Simulation summary

Crystal	Symmetry	System	Method	Remark	Result
alpha-BeO	-	averaged over directions	PBEsol (partly with r2SCAN force constants) + Boltzmann transport (3- and 4-phonon and isotope scattering)	not checked against measurements	lattice thermal conductivity at 300 K (free paths limited by boundaries to 20 nm) 55.8 W/(m K); lattice thermal conductivity at 300 K (free paths limited by boundaries to 100 nm) 158 W/(m K); lattice thermal conductivity at 300 K (free paths limited by boundaries to 1000 nm) 302 W/(m K)
rutile SnO2	P42/mnm	Na on Sn's site, charge -3, no free-carrier scattering, 1e20 defects/cm³, averaged over directions	HSE06 (partly with r2SCAN force constants) + T-matrix and Boltzmann transport	the same calculation in r2SCAN missed its lab check on dopants that give free carriers; the defect's scattering is probably a little low; the change in the bonds probably reaches beyond the atoms calculated	lattice thermal conductivity at 300 K (with only the defect's force-constant change) 30.8 W/(m K)
alpha-Al2O3	-	gallium-on-aluminum substitution (Ga_Al), neutral, 1e20 defects/cm³, averaged over directions	HSE06 (partly with r2SCAN force constants) + T-matrix and Boltzmann transport	the same calculation in r2SCAN missed its lab check	lattice thermal conductivity at 300 K (with only the defect's mass change) 32.7 W/(m K); lattice thermal conductivity at 300 K (with only the defect's force-constant change) 36.9 W/(m K)
bixbyite In2O3	Ia-3	Pd on In's site, S6-symmetric In site, charge +1, no free-carrier scattering, 1e20 defects/cm³	r2SCAN + T-matrix and Boltzmann transport	this method missed its lab check on dopants that give free carriers; the defect's scattering is probably a little low	lattice thermal conductivity at 300 K (free paths limited by boundaries to 20 nm) 3.63 W/(m K); lattice thermal conductivity at 300 K (free paths limited by boundaries to 100 nm) 6.07 W/(m K); lattice thermal conductivity at 300 K (free paths limited by boundaries to 1000 nm) 10.2 W/(m K)
beta-Si3N4	P63/m	boron-on-nitrogen substitution (B_N), 2c (on the threefold axis) N site, neutral, B relaxed off the site, 1e20 defects/cm³, averaged over directions	PBEsol (partly with r2SCAN force constants) + T-matrix and Boltzmann transport	the same calculation in r2SCAN missed its lab check; this method makes the pure crystal's conductivity far too high	lattice thermal conductivity at 300 K (free paths limited by boundaries to 20 nm) 18.3 W/(m K); lattice thermal conductivity at 300 K (free paths limited by boundaries to 100 nm) 38.6 W/(m K); lattice thermal conductivity at 300 K (free paths limited by boundaries to 1000 nm) 73.8 W/(m K)
MgO	Fm-3m	zinc in an interstitial position (Zn_i), charge +2, no free-carrier scattering	PBEsol (partly with r2SCAN force constants) + T-matrix and Boltzmann transport	the same calculation in r2SCAN missed its lab check on dopants that give free carriers; the defect's scattering is probably a little low	lattice thermal conductivity at 300 K (1e17 defects/cm³) 54.2 W/(m K); lattice thermal conductivity at 300 K (1e18 defects/cm³) 53.5 W/(m K); lattice thermal conductivity at 300 K (1e19 defects/cm³) 48.8 W/(m K); lattice thermal conductivity at 300 K (1e20 defects/cm³) 31.0 W/(m K); lattice thermal conductivity at 300 K (1e21 defects/cm³) 11.6 W/(m K)
zinc-blende AlAs	-	cobalt-on-aluminum substitution (Co_Al), charge -1, 3 unpaired electrons, no free-carrier scattering, 1e20 defects/cm³	HSE06 (partly with r2SCAN force constants) + T-matrix and Boltzmann transport	the same calculation in r2SCAN missed its lab check on dopants that give free carriers; the defect's scattering is probably a little low; leaves out scattering by the defect's spin or reorientation	lattice thermal conductivity at 300 K (with only the defect's force-constant change) 75.9 W/(m K)
4H-SiC	-	germanium-on-carbon substitution (Ge_C), 4H polytype, hexagonal (h) C site, charge +2, 2 unpaired electrons, no free-carrier scattering, 1e20 defects/cm³, averaged over directions	PBEsol (partly with r2SCAN force constants) + T-matrix and Boltzmann transport	the same calculation in r2SCAN missed its lab check on dopants that give free carriers; the defect's scattering is probably a little low; leaves out scattering by the defect's spin or reorientation; rough, as its electronic state depends on the k-points; the force constants are rough; sensitive to a small gap between the defect's levels	lattice thermal conductivity at 300 K (free paths limited by boundaries to 20 nm) 20.7 W/(m K); lattice thermal conductivity at 300 K (free paths limited by boundaries to 100 nm) 36.8 W/(m K); lattice thermal conductivity at 300 K (free paths limited by boundaries to 1000 nm) 50.5 W/(m K)